Calculated properties

Q: What does r²SCAN+rVV10 give for the reaction P-O + NH3 → P-NH2 + H-O of one molecule with one P-O bond in phosphosilicate glass (PSG) with P:Si = 1:8 (Si32P4O74 model) (at one 1.58 Å bond picked for a low product, with the attacked P bonded to 4 O, and the leaving O to 1 P and 1 Si at an angle of 147° to the bond, at the transition state) (remark: the glass is a bond-switching model; the highest of 2 saddles; the H passes by way of another atom; a higher saddle may lie on the way)?
A: The QTAIM charge of the attacked P center is 3.69 e, the Bader charge on the leaving O atom is -1.60 e, the Bader charge on the N atom of the molecule is -1.45 e and the Bader charge q(H) of the transferred atom is 0.57 e.

Task: estimate the PBEsol on HSE06 geometries result for P on Si's site next to a vacancy of O in α-quartz SiO2 in P3221 (charge 0, spin 1/2, about C1 symmetry, nucleus: O with 2 Si at 1.62 to 1.64 Å, 1.64 Å from the atom with the most spin).
Answer: ¹⁷O A_iso -42.5 MHz, anisotropic part b of the ¹⁷O hyperfine interaction (A∥ = a_iso + 2b) -3.07 MHz, quadrupolar coupling constant χ of oxygen-17 -5.42 MHz and net unpaired spin inside the atomic Voronoi polyhedron 0.023 electrons

Q: What does HSE06 on r²SCAN geometries give for an O atom (neighbours Ga at 1.87 Å (which has 4 O), Ga at 1.98 Å (5 O), In at 2.16 Å (5 O); 2.53 Å from the defect) at interstitial H (charge 0; as H on metal; nearest metals In at 2.0 Å, Ga at 2.1 Å, Ga at 2.7 Å, Ga at 2.7 Å and In at 2.8 Å) in amorphous InGaZnO4 generated with a cooling rate of 3 K/ps (remark: a learned potential made the glass; the structure isn't a minimum in HSE06; this form is never the stable one in HSE06)?
A: The site-projected s spin magnetisation (PAW sphere) is 0.002 electrons and the p spin population ρp inside the atom's PAW sphere is 0.077 electrons.

Task: estimate the r²SCAN+rVV10 result for one Ir atom on suspended single-layer 1H-WSe2 with two vertically aligned Se vacancies, one per face (where it lands).
Answer: Ir Bader charge -0.51 e, Hirshfeld spin moment of Ir 0.77 μB, total spin moment M_tot 1 μB and d_min(Ir–W) 2.52 angstrom

Task: estimate the PBEsol on HSE06 geometries result for the model's 3 Al atoms bonded to three O and one N in the amorphous Al2SiO5 in a stack of Al2SiO5 on (0001) GaN (remark: atoms' shifts narrowly missed their lab check; one small model of the interface; the frozen core made Al's shifts 12% off in test molecules).
Answer: site-averaged Al 2p XPS binding energy shift from the mean peak position inside the amorphous Al2SiO5 (initial-state approximation) -0.72 eV, minimum Al 2p binding energy shift without final-state screening, measured from the average line inside the amorphous Al2SiO5 -1.08 eV and maximum initial-state Al 2p core-level shift relative to the mean line inside the amorphous Al2SiO5 -0.53 eV

Task: estimate the r²SCAN+rVV10 result for a 5-layer stack of BN in Ab Bc Ab Ba Ac stacking (sites lettered from the bottom, anions in capitals) (remark: not checked against measurements).
Answer: ⟨φ⟩_5 − ⟨φ⟩_4 (layer averages of the electrostatic potential at the atoms, numbered from the lowest layer) 91.0 mV and upward e⁻ transfer (layer 4 → layer 5) -2.97 ×10¹² cm⁻²

Q: What does HISS + transition-state theory with a kT/h prefactor give for near-interfacial V_O in model 2 of an amorphous SiO2/InGaZnO4 bilayer, both layers amorphous (5.4 Å into the amorphous SiO2 from interface 1, total charge 0, reaction: Si-Si + H2O → Si-OH + H-Si) (remark: one path at one site in one model; may include a change elsewhere in the stack; not checked against measurements)?
A: The decadic logarithm of the forward rate constant in 1/s, corrected for zero-point energy, at 125 °C is -19.4, the decadic logarithm of the forward rate constant in 1/s, corrected for zero-point energy, at 400 °C is -6.0, the log10 k_−1 (k_−1 in s⁻¹, reverse step, ZPE-corrected) at 125 °C is -21.1 and the log10 k_−1 (k_−1 in s⁻¹, reverse step, ZPE-corrected) at 400 °C is -7.0.

Q: What does r²SCAN+rVV10 give for the reaction Ti(acac)* + F* + Hacac(g) → Ti(acac)2* + HF(g) at a top Ti atom (originally bonded to 4 O and 2 F) on anatase TiO2(101) fluorinated to 10.3 F per nm² (1.16 nm² cell) (remark: not checked against measurements; crowded by its periodic images)?
A: The ΔE_uptake of the ligand is 0.26 eV.

Q: What does PBE0-D3(BJ)//ωB97X-D3(BJ) give for the gas-phase dissociative ionization e⁻ + AlMe2(acac) → AlMe2 + acac⁺ (rearranged) + 2 e⁻ (acac: acetylacetonato) (remark: not checked against measurements)?
A: The minimum energy thermochemically required for the reaction at 0 K is 14.11 eV.

Q: What does PBEsol on r²SCAN+rVV10 geometries give for an isolated slab with 8 metal-atom layers built from bulk P42/nmc HfO2 in the (001) orientation (indexed on a 3.6 × 3.6 × 5.2 Å cell, in-plane lattice relaxed, with areas as cut, bare) (remark: not checked against measurements; the film left that phase as it relaxed, and what it became depends on the search)?
A: The surface excess energy per unit area relative to the parent crystal, averaged over both sides is 0.875 J/m2, the relative energy with the bulk monoclinic (P21/c) phase set to zero is 308.5 meV per cation and the vacuum-level difference ΔE_vac between the two sides (absolute value) is 0.00 eV.

Task: estimate the ωB97X-D3(BJ) result for the transition state of the gas-phase reaction Si(CH3)2(N(CH3)2)2 + SiH3NHSiH3 → Si(CH3)2(N(CH3)2)(N(SiH3)2) + HN(CH3)2 (singlet path; second reactant: a molecular model of an imide bridge; surface modeled: silicon nitride).
Answer: length of the Si-N bond being cleaved 1.95 angstrom, Mayer bond order of the breaking Si–N bond 0.69, length of the H-N bond being cleaved 1.89 angstrom, Mayer bond order of the breaking H–N bond 0.07, length of the forming Si–N bond 2.28 angstrom and Mayer bond order of the developing silicon–nitrogen bond 0.43

Q: What does r²SCAN give for migration of the Ti_Ag–V_Ag pair in 3C-elemental silver (path: the lowest for long-range travel) (remark: a rival form or path lies close; a doubtful electronic state; the same calculation in PBEsol missed its lab check)?
A: The lowest principal value of the migration dipole tensor, P_saddle − ⟨P_ground⟩ with the ground state averaged over its orientations (positive when it dilates the lattice) is -1.4 eV, the intermediate principal value of the saddle-point elastic dipole tensor relative to the orientation-averaged ground state (positive = expansive) is 1.4 eV and the highest principal value of the activation elastic dipole tensor (saddle point minus orientation-averaged ground state, positive for expansion) is 4.8 eV.

Q: What does r²SCAN give for an In atom (bonded to 5 O; to 6 O without the defect; 2.70 Å from the defect) at an O vacancy (charge +2; the missing O was bonded to 2 In and 1 Ga; nearest metals In at 2.3 Å, Ga at 2.4 Å, In at 2.4 Å, In at 2.7 Å and Ga at 3.5 Å) in non-crystalline In–Ga–Zn oxide with [In]:[Ga]:[Zn] = 2:1:1 (remark: such values missed their lab check, which had only other elements; a learned potential made the glass; includes a lasting rearrangement of the glass)?
A: The C_Q (e²qQ/h) of ¹¹⁵In is 195 MHz and the η (EFG) is 0.77.

Q: What does transition-state theory on rev-vdW-DF2//r²SCAN+rVV10 (no better than guessing on published processes) give for the initial uptake of RuO4 after the inhibitor trimethoxy(propyl)silane (100 Pa; a full layer wherever it stays) on bare Ru(0001) versus methylated amorphous SiO2 (a model of SiOCH), with 2.8 Si-CH3 and 1.4 OH per nm² (precursor at 10 Pa) (remark: this method missed its lab check on sticking probabilities; first steps on ideal surfaces, not a film's selectivity; one patch of a glass that a learned potential made; the slab may have a lower form; this approach missed its lab check on selectivity; uptake on Ru(0001) may be too high; uptake on SiOCH may be too low)?
A: The lg of the substrate-to-substrate uptake rate ratio, Ru(0001) divided by SiOCH, T = 150 °C is 13.8, the lg of the substrate-to-substrate uptake rate ratio, Ru(0001) divided by SiOCH, T = 250 °C is 11.9 and the lg of the substrate-to-substrate uptake rate ratio, Ru(0001) divided by SiOCH, T = 350 °C is 10.6.

Task: estimate the ωB97M-V/SMD//B3LYP-D4 with 12 explicit outer waters result for the aqueous half-reaction [Cu(CHO2)(H2O)5]⁺ + e⁻ ⇌ [Cu(CHO2)(H2O)3] + 2 H2O (ligand, in any protonation state: formate) (remark: the method's mean absolute error on like measurements is 0.19 V).
Answer: standard reduction potential E° versus the standard hydrogen electrode 0.17 V

Q: What does r²SCAN-D4//ωB97X-D3(BJ) give for electron-impact cracking of Sc(SH)2 gas to Sc(SH)⁺ + SH + 2e⁻ (remark: not checked against measurements)?
A: The minimum energy thermochemically required for the reaction at 0 K is 10.08 eV.

Q: What does r²SCAN+rVV10 give for one HCl molecule in Si4O5N2 in non-crystalline form (at one cell's bottleneck, in a ring of 7 Si, 3 N and 4 O atoms, centred 2.14 Å from the nearest atom of the undisturbed glass, closest contact H to O 1.55 Å, at the transition state) (remark: a learned potential made the glass; for the intact gas, which may also react with the glass; a lower path may be missing; the top is approximate, as no saddle converged)?
A: The highest harmonic frequency from the guest-only partial Hessian is 2420 cm^-1, the 2nd largest harmonic wavenumber of the guest species with the host immobilized is 790 cm^-1, the harmonic wavenumber ν̃ of the 3rd highest guest mode in a rigid glass matrix is 500 cm^-1, the harmonic vibrational frequency of the guest's 4th highest mode with the glass atoms frozen is 310 cm^-1 and the harmonic vibrational frequency of the guest's 5th highest mode with the glass atoms frozen is 220 cm^-1.

Q: What does TASK on r²SCAN geometries give for the intrinsic stacking fault (ISF) on (111) in zinc(II) selenide (ZnSe) in F-43m, no. 216 (under 2% compressive biaxial strain in the plane, repeated every 46 Å) (remark: not checked against measurements)?
A: The calculated band gap of the perfect crystal is 2.950 eV.

Task: estimate the HSE06 on r²SCAN+rVV10 geometries result for vacancy-compensated La-doped HfO2 (monoclinic, P21/c) with 12.5% La on cation sites and 3.12% vacancies on O sites (stress-free, one quasi-random Hf28La4O62 cell) (remark: not checked against measurements).
Answer: energy relative to the polar orthorhombic Pca2_1 phase -29.4 meV per formula unit

Task: estimate the rev-vdW-DF2 on r²SCAN+rVV10 geometries result for K adatom on free-standing 1H-MoS2 monolayer with a θ = 21.8° 5-7 tilt GB featuring S-S bonds (remark: not checked against measurements; assumes that the spin changes freely).
Answer: through-sheet diffusion barrier from where the atom lands 6.53 eV

Task: estimate the r²SCAN result for tetragonal (P42/nmc) HfO2 with Ce on 12.5% of the cation sites (clamped to the polar phase's (111) plane at 0% biaxial strain, in its own lowest orientation, one quasi-random Hf28Ce4O64 cell) (remark: not checked against measurements; the tetragonal cell is distorted, and is tetragonal only on average).
Answer: shortest pseudocubic lattice parameter 5.130 angstrom, intermediate edge length of the pseudocubic cell 5.142 angstrom and long-axis lattice parameter of the pseudocubic cell 5.200 angstrom

Task: estimate the RPBE result for a 5-atom Ru cluster on bare IrO2(110) (unreacted with the surface) (remark: the same calculation in r2SCAN+rVV10 missed its lab check; may include a change of the surface itself; the thin slab distorts).
Answer: energy of the heaped or upright form less the flat-lying form -0.96 eV

Q: What does r²SCAN give for Au2Nb in P6/mmm, no. 191 (remark: not checked against measurements; the lattice has imaginary phonons at 295 K in one or more functionals)?
A: The ballistic conductance per unit area across the (0001) plane is 0.611 ×10¹⁵ S/m², the ballistic conductance per unit area across the (10-10) plane is 0.260 ×10¹⁵ S/m², the ballistic conductance per unit area across the (11-20) plane is 0.265 ×10¹⁵ S/m², the ballistic conductance per unit area across the (10-11) plane is 0.554 ×10¹⁵ S/m² and the direction-averaged specific Sharvin conductance is 0.431 ×10¹⁵ S/m².

Q: What does rev-vdW-DF2 give for C6H6 adsorbed on Si-terminated hexagonal MoSi2(10-11)?
A: The C–C bond distance in the adsorbate is 1.40 angstrom.